Crystal	Space group	System	Functional	Result
Sc4In2CN	P-3m1	-	HSE06	electronic density of states near the Fermi level (within about 0.2 eV) 0.325 states/eV per atom
Ta2WSiC4	P3m1	-0.8% biaxial strain in the (0001) plane	OFR2	electronic density of states near the Fermi level (within about 0.2 eV) 0.485 states/eV per atom; strain-induced change in total energy 1.795 meV atom⁻¹; average in-plane normal stress (+ tensile, − compressive) -2.630 GPa
BaCuZn2Ga	Imm2	-	PBEsol	electronic density of states near the Fermi level (within about 0.2 eV) 0.507 states/eV per atom; G_H 10.92 GPa; aggregate Young's modulus Y (VRH) 30.75 GPa; unscreened plasma energy averaged over polarisation directions 4.301 eV; orientationally averaged ρλ figure of merit 17.34 10⁻¹⁶ Ω m²; Poisson's ratio ν_H in the Hill approximation 0.407
ZrTiCu	Imma	-	HSE06	electronic density of states near the Fermi level (within about 0.2 eV) 1.060 states/eV per atom
HfAlSi	P-62m	-	SG4	electronic density of states near the Fermi level (within about 0.2 eV) 0.617 states/eV per atom
ordered Ge0.5Si2.5C	Amm2	-	r2SCAN	electronic density of states near the Fermi level (within about 0.2 eV) 0.066 states/eV per atom
InSn	P-1	-	WC	electronic density of states near the Fermi level (within about 0.2 eV) 0.484 states/eV per atom; average Fermi velocity 12.64 10⁵ m/s; unscreened plasma energy averaged over polarisation directions 9.757 eV; orientationally averaged ρλ figure of merit 7.497 10⁻¹⁶ Ω m²
PdPtAgZn	I4/mmm	-	r2SCAN+SOC	electronic density of states near the Fermi level (within about 0.2 eV) 0.333 states/eV per atom
Zr5CN4	P-6m2	-	SCAN	electronic density of states near the Fermi level (within about 0.2 eV) 0.583 states/eV per atom
Ag3Ga	Pm-3m	-1.6% biaxial strain in the (111) plane	r2SCAN	electronic density of states near the Fermi level (within about 0.2 eV) 0.297 states/eV per atom; average Fermi velocity 11.98 10⁵ m/s; strain-induced change in total energy 4.570 meV atom⁻¹; average in-plane normal stress (+ tensile, − compressive) -2.685 GPa
Nb6IrPd	I4/mmm	-	HSE12s	electronic density of states near the Fermi level (within about 0.2 eV) 0.877 states/eV per atom
YZrIr2Al	I-4m2	-	LDA	electronic density of states near the Fermi level (within about 0.2 eV) 0.716 states/eV per atom
ZrNi2Si2	I4/mmm	-1.2% biaxial strain in the (001) plane	TM	electronic density of states near the Fermi level (within about 0.2 eV) 0.640 states/eV per atom; strain-induced change in total energy 3.299 meV atom⁻¹; average in-plane normal stress (+ tensile, − compressive) -3.054 GPa
Ga3B2NAs4	R3m	on the lattice of Ga3B2NP4	optB86b-vdW	electronic density of states near the Fermi level (within about 0.2 eV) 0.085 states/eV per atom
SrMgZn2Ga2	P-3m1	-	r2SCAN+SOC	electronic density of states near the Fermi level (within about 0.2 eV) 0.340 states/eV per atom
W3Ge	Pm-3n	on the lattice of Cr3Ge	MS-B86bl	electronic density of states near the Fermi level (within about 0.2 eV) 0.322 states/eV per atom